First-principles data

[LAK on r2SCAN geometries] am-InGaZnO4, In atom (bonded to 4 O and 1 H; to 5 O without the defect; 1.89 Å from the defect) at an O vacancy holding one H (charge +1; as H on metal; the missing O was bonded to 2 In, 1 Ga and 1 Zn; nearest metals In at 2.0 Å, Zn at 2.1 Å, Ga at 2.2 Å, In at 2.8 Å and Zn at 3.2 Å) (remark: such values missed their lab check, which had only other elements; a learned potential made the glass): quadrupole coupling constant C_Q of ¹¹⁵In = -123 MHz
[ωB97M(2)//PBE0-D3(BJ)] gas-phase reaction Pb(NEtMe)4 → Pb(NEtMe)3 + NEtMe (remark: not checked against measurements): BDE at 298 K = 122.5 kJ mol⁻¹
[PBE0-D3(BJ)//ωB97X-D3(BJ)] dissociative attachment process e + SnHF → H + SnF⁻ in the gas phase (remark: not checked against measurements): minimum energy thermochemically required for the reaction at 0 K = 1.30 eV
[r2SCAN-D4/SMD//B3LYP-D4] oxidation of the In–Sb bond in the InSb cluster model InCl2(H2O)-SbH2 by H2O2 in aqueous solution, 3 further explicit waters, etchant at 1 mol/L, multistep oxidation (remark: this method missed its lab check; the change with temperature is unreliable; B3LYP-D4 and ωB97M-V disagree, so the saddle may be misplaced; the metal has fewer neighbors than in many solids, so may react far more easily than its film; the metal may hold too few waters; ωB97M-V's barriers on metals are below measured ones): log10 of the pseudo-first-order Eyring rate constant per bond in s⁻¹ at 80 °C and 1 mol/L etchant = 2.6
[r2SCAN+rVV10] WF6 adsorbate on non-crystalline SiO2 with an areal density of 4.1 Si-CH3 groups per nm², coverage 0.69 per nm², intact (remark: one small patch, and a learned potential made the glass): deformation energy of the surface = 0.05 eV, deformation energy of the adsorbate = 0.01 eV, interaction energy between the deformed adsorbate and the deformed surface = -0.54 eV, adsorption energy contribution from nonlocal vdW correlation = -0.39 eV
[HSE06 on r2SCAN geometries] amorphous mixed oxide of indium, gallium and zinc in the atomic proportions 1:3:2, O atom (bonded to 1 Ga and 2 Zn; 3.22 Å from the defect) at an O vacancy holding two H (charge 0; as two H on metals; the missing O was bonded to 1 Ga and 3 Zn; nearest metals Ga at 1.8 Å, Zn at 2.0 Å, Zn at 2.2 Å, Zn at 2.2 Å and Ga at 3.0 Å) (remark: such values missed their lab check; a learned potential made the glass): nuclear quadrupole coupling constant C_Q of ¹⁷O = 4.86 MHz
[ωB97M-V with measured sublimation enthalpies] reaction Rh(CH2CHCH2)(CO)2(g) → Rh(s) + 1/2 CH3CHCH2(g) + 1/2 CH2CCH2(g) + 2 CO(g) (remark: this method missed its lab check): Δ_rH(298 K) = 0.41 eV
[r2SCAN+rVV10] 4H-SiC(0001) with bilayer-height steps and H termination away from the reaction site, reaction SiH3* → SiH2* + H* (decomposition of an adsorbed fragment; the group's H moves to a surface C atom that is two bonds from its site) at two neighbouring atoms of a step's edge (C-SiH3 and bare C), 2.62 nm² cell: zero-point vibrational energy correction to the barrier height = -0.10 eV, change in zero-point energy on reaction = 0.04 eV